{"formula": "reaction of Al(CH3)2Cl with CH3OH to form Al(CH3O)(CH3)Cl and CH4 in the gas phase", "xc": "CCSD(T)//ωB97X-D3(BJ)", "298 K reaction enthalpy [kJ mol⁻¹]": -142.2}
{"formula": "monolayer of SnTe isostructural with SnS", "case": "uniaxial strain ε = +2% (armchair), other in-plane axis fixed, optimized from a polar initial guess", "xc": "DFT (PBEsol)", "remark": "not checked against measurements", "valence-band maximum (VBM) vs. vacuum above the slab [eV]": -4.059, "conduction band edge Ec relative to the vacuum level on the upper side [eV]": -3.540}